formula	symmetry	theory	second-order elastic constant C<sub>11</sub> [GPa]	second-order elastic constant C<sub>12</sub> [GPa]	second-order elastic constant C<sub>13</sub> [GPa]
Cr<sub>4</sub>GeC<sub>2</sub>As	P-6m2	r2SCAN meta-GGA	263	100	70.5